DFT results

C10H12CdN2O8S2 [P21/c] by r2SCAN+rVV10 => electron effective mass in a direction tilted 9 degrees from the c axis 7.8 m_e, me* at 9° from the (100) plane normal 19 m_e, electron effective mass along b 19 m_e
Cs4PbO4 [P21/c] by r2SCAN+rVV10 => effective electron mass at 8° to the ab-plane normal 0.52 m_e, electron effective mass along b 0.56 m_e, effective mass mn* for electrons 8° away from the a axis 0.57 m_e
Sr2AlMoO6 [I4/mmm] by r2SCAN+U => effective mass of conduction electrons within the a–b plane 1.4 m_e, me* along c 0.81 m_e
LiCuGeS3 [P21/m] by r2SCAN+rVV10 => electron effective mass along b 0.18 m_e, conduction-band effective mass at 22° from [101] 0.54 m_e, conduction-band effective mass at 4° from [10−1] 4.4 m_e
NaIn2UI6 [R3] by r2SCAN+U => effective mass of conduction electrons within the a–b plane 3.1 m_e, me* along c 1.7 m_e
Na2Mn(CO3)2 [R-3] by r2SCAN+U => effective mass of conduction electrons within the a–b plane 1.0 m_e, me* along c 1.3 m_e
HgIn4P4S [R3m] by r2SCAN+rVV10 => effective mass of conduction electrons within the a–b plane 0.088 m_e, me* along c 0.080 m_e
RbKF2 [R-3m] by DFT-r2SCAN => effective mass of conduction electrons within the a–b plane 0.51 m_e, me* along c 0.53 m_e
Pr2ZrS5 [Pnma] by DFT-r2SCAN => electron effective mass along b 0.50 m_e, electron effective mass along a 0.74 m_e, me* along c 0.83 m_e
EuBe3O4 [P-62c] by DFT-r2SCAN => effective mass of conduction electrons within the a–b plane 0.55 m_e, me* along c 0.80 m_e
NaCuS2 [Pnnm] by DFT-r2SCAN => me* along c 0.35 m_e, electron effective mass along a 2.5 m_e, electron effective mass along b 3.6 m_e
Mn3O4 [Pbcm] by r2SCAN+U => me* along c 0.87 m_e, electron effective mass along b 4.9 m_e, electron effective mass along a 7.3 m_e
Cu2C3N3H3I2 [Cmc21] by DFT-r2SCAN => electron effective mass along b 1.9 m_e, me* along c 4.4 m_e, electron effective mass along a 13 m_e
C28H28O2P2 [P-1] by r2SCAN+rVV10 => conduction-band effective mass at 2° from [110] 1.9 m_e, conduction-band effective mass at 34° from [1−11] 11 m_e, conduction-band effective mass at 12° from [011] 15 m_e
MnCrAsO6 [P42nm] by r2SCAN+U => effective mass of conduction electrons within the a–b plane 0.81 m_e, me* along c 22 m_e
Tl3AsO4 [P63] by DFT-r2SCAN => effective mass of conduction electrons within the a–b plane 0.38 m_e, me* along c 0.48 m_e
NaCmNb4O12 [I4/mmm] by DFT-r2SCAN => effective mass of conduction electrons within the a–b plane 0.32 m_e
Na3CoSc3O8 [R-3m] by r2SCAN+U => effective mass of conduction electrons within the a–b plane 1.4 m_e, me* along c 2.7 m_e
InSbS [Cm] by r2SCAN+rVV10 => electron effective mass along b 0.17 m_e, me* at 8° from the (100) plane normal 0.21 m_e, electron effective mass in a direction tilted 8 degrees from the c axis 0.55 m_e
Tl2Sr3O6 [Pbam] by DFT-r2SCAN => electron effective mass along b 0.31 m_e, me* along c 0.38 m_e, electron effective mass along a 0.46 m_e
K3AcNp2Se6 [C2/m] by r2SCAN+rVV10 => effective electron mass at 16° to the ab-plane normal 0.48 m_e, electron effective mass along b 0.62 m_e, effective mass mn* for electrons 16° away from the a axis 0.85 m_e
BaZnOS [P3m1] by DFT-r2SCAN => effective mass of conduction electrons within the a–b plane 0.22 m_e, me* along c 0.66 m_e
BaCr2AsO10 [P-1] by DFT-r2SCAN => conduction-band effective mass at 21° from [11−1] 8.3 m_e, effective electron mass at 19° to the ab-plane normal 14 m_e, conduction-band effective mass at 20° from [1−1−1] 31 m_e
perovskite MnVO3 [Pnma] by r2SCAN+U => electron effective mass along a 0.60 m_e, me* along c 1.9 m_e
BaSr2(BO3)2 [C2/m] by DFT-r2SCAN => electron effective mass along b 0.53 m_e, effective electron mass at 2° to the ab-plane normal 0.57 m_e, effective mass mn* for electrons 2° away from the a axis 1.3 m_e
C18H17N3 [P-1] by r2SCAN+rVV10 => conduction-band effective mass at 3° from [01−1] 1.9 m_e, conduction-band effective mass at 11° from [011] 36 m_e
CaCr2(P2O7)2 [P1] by r2SCAN+U => electron effective mass along a 1.0 m_e
PbY2CdO6 [R3] by DFT-r2SCAN => effective mass of conduction electrons within the a–b plane 0.51 m_e, me* along c 0.44 m_e
Pb4SeBr6 [Imm2] by r2SCAN+rVV10 => electron effective mass along a 0.26 m_e, electron effective mass along b 0.41 m_e, me* along c 0.60 m_e
AgPS4 [P-1] by r2SCAN+rVV10 => conduction-band effective mass at 18° from [1−1−1] 0.37 m_e, conduction-band effective mass at 12° from [1−11] 1.0 m_e, conduction-band effective mass along the [110] axis 6.7 m_e
CuInZrSe3 [P21/m] by DFT-r2SCAN => electron effective mass along b 0.38 m_e, effective mass mn* for electrons 15° away from the a axis 1.6 m_e, effective electron mass at 15° to the ab-plane normal 8.1 m_e
InCSO3F3 [P-1] by r2SCAN+rVV10 => me* at 10° from the (100) plane normal 0.78 m_e, electron effective mass at 9° from the b axis 1.9 m_e